Computed values

DFT (PBEsol) predicts that Ba4InGa3Bi4 [P3m1] has a formation enthalpy of -0.6 eV atom⁻¹.
optB86b-vdW gives AlCo3Sc2 [No. 166] (remark: doubtful: it includes the strain energy of another functional's geometry) a formation enthalpy of -0.5 eV atom⁻¹.
rev-vdW-DF2 predicts that Al2InSe3 [No. 12] has a formation enthalpy of -0.6 eV atom⁻¹.
HSE06 hybrid DFT predicts that Ti3Ta2C5 [No. 71] (remark: doubtful: it includes the strain energy of another functional's geometry) has a formation enthalpy of -1.0 eV atom⁻¹.
MS-B86bl gives Sn2OFBr [No. 67] (remark: doubtful: it includes the strain energy of another functional's geometry) a formation enthalpy of -1.3 eV atom⁻¹.
PET-OMAD-S (machine-learned potential) gives ZrPdAs2 [No. 129] a formation enthalpy of -0.8 eV atom⁻¹.
DFT (PBEsol) predicts that Al3Au4 [No. 139] has a formation enthalpy of -0.4 eV atom⁻¹.
WC predicts that Al2TiSr2BaO9 [No. 164] (remark: doubtful: it includes the strain energy of another functional's geometry) has a formation enthalpy of -3.0 eV atom⁻¹.
r2SCAN+SOC predicts that Au3Sc4Ge [No. 166] (remark: doubtful: it includes the strain energy of another functional's geometry) has a formation enthalpy of -0.9 eV atom⁻¹.
DFT (PBEsol) predicts that MgCa3SO3 [No. 38] has a formation enthalpy of -2.6 eV atom⁻¹.
r2SCAN meta-GGA gives Pb7MgSe8 [No. 12] a formation enthalpy of -0.8 eV atom⁻¹.
DFT (PBEsol) predicts that Zn2NiCo11Ru2 [No. 139] has a formation enthalpy of 0.1 eV atom⁻¹.